Simulation summary

According to PBEsol, LiCrSe$_{2}$ [R$\bar{3}$m] has a volume of 17.8 Å³/atom.
At the r²SCAN level, InSnO$_{3}$ [P$\bar{3}$1m] (-1.6% biaxial strain in the (0001) plane) shows a median energy of the optical transitions of 6.769 eV, an energy relative to the unstrained cell of 5.467 meV/atom and a mean in-plane stress, positive in tension of -3.040 GPa.
At the GFN1-xTB (tight binding) level, HfPd$_{8}$ [I4/mmm] shows a shear modulus (Hill average) of 34.68 GPa, a Young's modulus (Hill average) of 95.55 GPa, an elastic constant C11 of 197.9 GPa, an elastic constant C12 of 85.95 GPa, an elastic constant C13 of 111.0 GPa and an elastic constant C33 of 160.4 GPa.
At the r²SCAN level, Sc$_{9}$Al$_{3}$N$_{2}$ [P$\bar{3}$m1] (+3% biaxial strain in the (0001) plane) shows a density of states within about 0.4 eV of the Fermi level of 0.803 states/eV per atom, an energy relative to the unstrained cell of 21.45 meV/atom and a mean in-plane stress, positive in tension of 5.879 GPa.
According to PBEsol, PbZrO$_{3}$ [Amm2] has an electron effective mass of 0.34 m_e.
According to PBEsol, Cu2GaAlS4 [P1] (remark: doubtful: it relaxed to a cell whose proportions differ from the given one's by over 8%) has a formation energy of -0.68 eV/atom.
At the PBEsol level, ZrMo$_{2}$SiC$_{4}$ [P3m1] (+0.5% biaxial strain in the (11-20) plane) shows a volume of 12.7 Å³/atom.
According to MACE-MPA-0 (machine-learned potential), MgCuAs [I4$_{1}$md] has a formation energy of -0.22 eV/atom.